GGA-PBE gives RuCoNiSi6 [Imm2] (-1% biaxial strain in the (001) plane) an atomic volume of 13.6 Å³/atom.